Simulation summary

formula	symmetry	theory	result
W₆Mo₅Cr	P-1	r²SCAN	field gradient Vzz (Cr) 0.65 ×10²¹ V/m²; field gradient's asymmetry (Cr) 0.89; quadrupole coupling size (Cr) 2.34 MHz; highest NQR line (Cr) 1.32 MHz
SrZr(PO₄)₂	P-3m1	r²SCAN	field gradient Vzz (Sr) -3.78 ×10²¹ V/m²; field gradient's asymmetry (Sr) 0.00; quadrupole coupling size (Sr) 27.9 MHz; highest NQR line (Sr) 4.65 MHz; field gradient Vzz (Zr) -5.52 ×10²¹ V/m²; field gradient's asymmetry (Zr) 0.00
SrIn₇Sn₄	P-1	r²SCAN	field gradient Vzz (Sr) 2.57 ×10²¹ V/m²; field gradient's asymmetry (Sr) 0.97; quadrupole coupling size (Sr) 18.9 MHz; highest NQR line (Sr) 2.90 MHz
CsTiSeS₂	P-1	r2SCAN+rVV10	field gradient Vzz (Cs) 4.74 ×10²¹ V/m²; field gradient's asymmetry (Cs) 0.64; quadrupole coupling size (Cs) 0.393 MHz; highest NQR line (Cs) 0.081 MHz; field gradient Vzz (Ti) -2.28 ×10²¹ V/m²; field gradient's asymmetry (Ti) 0.87
TlO(OH)	Pmn2₁	r²SCAN	field gradient Vzz (Tl) -10.6 ×10²¹ V/m²; field gradient's asymmetry (Tl) 0.69; field gradient Vzz (H) 2.38 ×10²¹ V/m²; field gradient's asymmetry (H) 0.05; quadrupole coupling size (H) 0.165 MHz; highest NQR line (H) 0.125 MHz
Cs₂VTe₃	Cmcm	r2SCAN+rVV10	field gradient Vzz (Cs) 6.29 ×10²¹ V/m²; field gradient's asymmetry (Cs) 0.67; quadrupole coupling size (Cs) 0.522 MHz; highest NQR line (Cs) 0.107 MHz; field gradient Vzz (V) 7.65 ×10²¹ V/m²; field gradient's asymmetry (V) 0.02
BiAmV₂O₈	I-4m2	r²SCAN	field gradient Vzz (Bi) 8.47 ×10²¹ V/m²; field gradient's asymmetry (Bi) 0.05; quadrupole coupling size (Bi) 86.4 MHz; highest NQR line (Bi) 14.4 MHz
Fr₂CuInCl₆	Fm-3m	r2SCAN+rVV10	field gradient Vzz (Fr) 0.00 ×10²¹ V/m²; field gradient Vzz (Cu) 0.00 ×10²¹ V/m²; field gradient Vzz (In) 0.00 ×10²¹ V/m²; field gradient Vzz (Cl) 15.4 ×10²¹ V/m²; field gradient's asymmetry (Cl) 0.00; quadrupole coupling size (Cl) 30.5 MHz
BiGeTe₃	P-31m	r2SCAN+rVV10	field gradient Vzz (Bi) 7.87 ×10²¹ V/m²; field gradient's asymmetry (Bi) 0.00; quadrupole coupling size (Bi) 80.3 MHz; highest NQR line (Bi) 13.4 MHz; field gradient Vzz (Ge) -4.38 ×10²¹ V/m²; field gradient's asymmetry (Ge) 0.00
SrRh₆Si₄	P-6m2	r²SCAN	field gradient Vzz (Sr) -2.66 ×10²¹ V/m²; field gradient's asymmetry (Sr) 0.00; quadrupole coupling size (Sr) 19.6 MHz; highest NQR line (Sr) 3.27 MHz
Tl₂HfW₃O₁₂	R-3m	r²SCAN	field gradient Vzz (W) -21.7 ×10²¹ V/m²; field gradient's asymmetry (W) 0.61
LiCl2F8	C2/c	r2SCAN+rVV10	field gradient Vzz (Li) 0.09 ×10²¹ V/m²; field gradient's asymmetry (Li) 0.63; quadrupole coupling size (Li) 0.089 MHz; highest NQR line (Li) 0.047 MHz; field gradient Vzz (Cl) -60.8 ×10²¹ V/m²; field gradient's asymmetry (Cl) 0.02